Simulation summary

- sapphire (Al2O3), aluminum-site osmium, charge +2, spin 3/2, about C3 symmetry, nucleus: O with 3 Al at 1.92 to 2.11 Å and 1 Os at 1.96 Å, 1.96 Å from the atom with the most spin, mean of 3 alike: PBEsol on HSE06 geometries (remark: the sign means little, as η is near 1) ¹⁷O NQCC -3.02 MHz
- α-quartz SiO2 in P3_221, carbon–potassium complex (C_Si–K_i), charge 0, spin 1/2, about C1 symmetry, nucleus: O with 1 C at 1.31 Å and 1 Si at 1.62 Å, 1.31 Å from the atom with the most spin: r2SCAN on HSE06 geometries ¹⁷O NQCC -9.89 MHz, spin-up minus spin-down electron count in the atom's Voronoi cell 0.085 electrons
- monoclinic HfO2 in P21/c, Lu on Hf's site next to a vacancy of O, charge 0, spin 1/2, on the O site with 3 Hf at a mean 2.08 Å, about C1 symmetry, nucleus: O with 3 Hf at 2.05 to 2.11 Å, 2.11 Å from the atom with the most spin: HSE (remark: the sign means little, as η is near 1) ¹⁷O NQCC 1.36 MHz, asymmetry of the EFG tensor 0.96
- HfZrO4 in Pc, aluminum–tungsten complex (Al_Hf–W_Hf), polar orthorhombic phase, Hf and Zr in alternate (001) planes, charge 0, spin 1/2, about C1 symmetry, nucleus: O with 1 W at 1.94 Å, 1 Zr at 2.21 Å and 1 Hf at 2.24 Å, 1.94 Å from the atom with the most spin: r2SCAN on HSE06 geometries ¹⁷O NQCC 3.63 MHz, spin-up minus spin-down electron count in the atom's Voronoi cell 0.064 electrons
- baddeleyite (ZrO2), niobium–yttrium complex (Nb_Zr–Y_Zr), charge +1, spin 1/2, about C1 symmetry, nucleus: O with 3 Zr at 2.07 to 2.19 Å, 2.68 Å from the atom with the most spin: r2SCAN on HSE06 geometries ¹⁷O NQCC 1.15 MHz, spin-up minus spin-down electron count in the atom's Voronoi cell 0.086 electrons
- monoclinic Ga2O3, zirconium–oxygen complex (Zr_Ga–O_i), charge 0, spin 1/2, on the Ga site with 6 O at a mean 2.00 Å, about C1 symmetry, nucleus: O with 1 Ga at 2.00 Å, 2 O at 2.05 to 2.19 Å and 1 Zr at 2.08 Å, part of the defect and with the most spin: r2SCAN on HSE06 geometries (remark: this charge is never the stable one) ¹⁷O NQCC -7.70 MHz, spin-up minus spin-down electron count in the atom's Voronoi cell 0.591 electrons